First-principles data

Compound & Case & Method & Remark & Transition level above valence band of amorphous InGaZn4O7 (+2/+1) [eV] \\
\hline
near-interfacial V_O defect containing 2 added H atoms, a-HfO2 on a-InGaZn4O7 & in the amorphous InGaZn4O7, 0.6 Å away from interface 1 & HISS & one site in one model; one charge is only metastable; the same calculation in HSE06 missed its lab check & 5.50 \\